Compound; Case; Method; Remark; Quadrupole coupling C_Q of ¹¹⁵In [MHz]
amorphous InGaZnO4 of low density (5.53 g/cm³); In atom (bonded to 5 O at 2.01 to 2.28 Å), defect-free, quenched sample 4; LAK on r2SCAN geometries; "such values missed their lab check, which had only other elements; a learned potential made the glass"; 310